NbTe4I (C2/m); r²SCAN+D4; E_form: -0.4 eV atom⁻¹
BiTcO4 (Cmcm); r2SCAN; cell volume per atom: 13 Å³/atom
tetragonal PdBeH (No. 123); r2SCAN; cell volume per atom: 9 Å³/atom
orthorhombic ordered Ge0.875Si0.125AsSe (No. 43); r²SCAN+rVV10; lowest optical phonon frequency at Γ: 26 cm⁻¹; maximum zone-center phonon frequency with LO-TO splitting: 436 cm⁻¹